First-principles data

cubic Ca₃Se₄Sn in Pm3̄m by DFT (r2SCAN) => enthalpy of formation -1.85 eV per atom
InGaAsSb in P2221 by HISS => computed widest band gap in the vicinity of the Fermi level 0.424 eV, computed HOMO-LUMO gap 0.424 eV
rhombohedral ordered AlP₀.₂₅Sb₀.₇₅ in R3m, neutral vacant Sb site (site 1 of 3), 32-atom simulation cell, with respect to the elemental phases by DFT-PBEsol => defect formation energy 3.17 eV
orthorhombic ordered In₀.₈Ga₀.₂Te (100) surface in Immm, thickness t = 8.6 Å by DFT (r2SCAN) => surface formation energy 0.32 J m⁻²
ZrNbMoIr in F-43m, neutral Nb-on-Zr antisite, 32-atom cell, from the pure elements by PET-MAD-S 1.6 (machine-learned potential) => defect formation energy 0.40 eV
RbSe in P31m, Bi substituting for Se (site 2 of 2), 1 in 18 by hybrid DFT (HSE06) (remark: doubtful) => computed widest band gap in the vicinity of the Fermi level 0.881 eV
monoclinic ordered Mg₀.₄Zn₀.₆S₀.₂Se₀.₈ (010) surface in Cm, thickness t = 4.0 Å by hybrid DFT (HSE06) => surface formation energy 0.34 J m⁻²
tetragonal GaMn₂Mo in P4/mmm, W substitutional on Mo, doped with 25% tungsten by DFT (r2SCAN) (remark: doubtful) => near-Fermi-level density of states (DOS, window half-width ≈ 0.4 eV) 0.740 states/eV per atom, spin polarisation in the vicinity of the Fermi level 39.23 %, net magnetic moment of the simulation cell (spin only) 19.46 μB, maximum site-projected spin moment 2.879 μB
monoclinic Cu₇Pt₅ in C2/m, neutral interstitial O, 36-atom supercell, Pt-rich conditions by hybrid DFT (HSE06) (remark: doubtful: it includes the strain energy of another functional's geometry) => defect formation energy 1.46 eV
monoclinic AgAl₆Cu₂Ni in Cm, neutral Ag on the Al site (site 3 of 6), 30-atom simulation cell, with respect to the elemental phases by vdW-DF2 (remark: doubtful: it includes the strain energy of another functional's geometry) => defect formation energy 0.38 eV
HfRu2FeC in P4/mmm, neutral Ru vacancy, 30-atom cell by DFT (r2SCAN) => mean radial displacement of the defect's first coordination shell (positive outward) -0.244 Å, largest host-atom relaxation distance 0.246 Å
Sr3V2O8 in R-3m, P substituting for V, 1 in 8 by hybrid DFT (HSE06) => length of lattice vector a 5.606 Å, unit cell dimension c 20.00 Å, average distance from the impurity site to the 4 nearest atoms 1.545 Å, relative change in volume per atom -1.139 %
trigonal Al₃FeSi₂Ti₃ in P31m by DFT (r2SCAN) => near-Fermi-level density of states (DOS, window half-width ≈ 0.4 eV) 0.693 states/eV per atom
tetragonal Co₄Hf₅Zn (110) surface in P4/mmm, thickness t = 8.9 Å by HISS => computed bandgap 0.00 eV
tetragonal Al₂SrTe₄ in P4/nbm by DFT-PBEsol => lowest zone-centre optic mode frequency (negative when imaginary) 39.51 cm⁻¹
rhombohedral AlCaCuZn in R3m, neutral vacant Zn site, 32-atom simulation cell, with respect to the elemental phases by hybrid DFT (HSE06) (remark: doubtful: it includes the strain energy of another functional's geometry) => defect formation energy 0.79 eV
orthorhombic Ca₃Zn in Cmcm, neutral Zn interstitial, 24 atoms/cell by DFT (r2SCAN) => near-Fermi-level density of states (DOS, window half-width ≈ 0.4 eV) 0.917 states/eV per atom
tetragonal Fe₄NiPd₄ in I4/mmm by DFT-PBEsol => volume 12.9 Å³ per atom
monoclinic SZn in Cm, C substitutional on S (site 4 of 5), 1/20 substitution by DFT (LDA) (remark: doubtful: it includes the strain energy of another functional's geometry) => energy of substitution 6.37 eV
hexagonal Ge₃Sc₅ in P6₃/mcm, Ta substitutional on Ge, 1/12 substitution by r²SCAN+D3(BJ) => near-Fermi-level density of states (DOS, window half-width ≈ 0.4 eV) 0.637 states/eV per atom
monoclinic Au₇CuIn₂Sb₂ in C2/m, neutral Cu on the In site, 24-atom simulation cell, with respect to the elemental phases by DFT (r2SCAN) => defect formation energy 1.48 eV
tetragonal Al₃Ni₂Pd (101) surface in P4/mmm, thickness t = 8.3 Å by DFT-PBEsol => electron work function 4.54 eV
MoTaTe₄, 2D form by DFT (LDA) => near-Fermi-level density of states (DOS, window half-width ≈ 0.4 eV) 0.465 states/eV per atom
rhombohedral IKO₃ in R3, N substitutional on O (site 2 of 4), 1/24 substitution by DFT (r2SCAN) => length of lattice vector a 12.58 Å, unit cell dimension c 7.812 Å, ⟨dNN⟩ at the dopant site 1.908 Å, relative change in volume per atom 0.361 %
monoclinic ordered InP₀.₅As₀.₅ (010) surface in Cm, thickness t = 8.5 Å by HSE12 => electron affinity χ 3.68 eV
Cu₂LaP₂, slab model of the (101̄1) surface, ~12 Å thick, indexed on the ordered crystal's axes by DFT-PBEsol => near-Fermi-level density of states (DOS, window half-width ≈ 0.2 eV) 0.667 states/eV per atom
In7P4As3 in Cm, neutral In vacancy (site 1 of 7), 42-atom cell by DFT (r2SCAN) (remark: doubtful: the moment doesn't fit the electron count, so bands are partly filled on this k-mesh) => net magnetic moment of the simulation cell (spin only) 0.705 μB, maximum site-projected spin moment 0.128 μB
KBiSeTe in R3m by GAM (remark: doubtful) => hole effective mass (harmonic mean over directions) 1.938 m_e
tetragonal ordered Ba₂.₅Sr₀.₅Lu₂O₅Te in I4mm by BEEF-vdW => formation energy referenced to the P4/mmm phases of Sr₃Lu₂O₅Te and Ba₃Lu₂O₅Te -7.101 meV atom⁻¹
Hf4CuSi in P4/mcc by DFT (r2SCAN) => length of lattice vector a 6.554 Å, unit cell dimension c 5.175 Å
orthorhombic AsIrTe in Pca2₁ by DFT-PBEsol => volume 19.6 Å³ per atom
tetragonal NbRh₂Zn (100) surface in I4/mmm, thickness t = 6.1 Å by MVS => electron work function 4.44 eV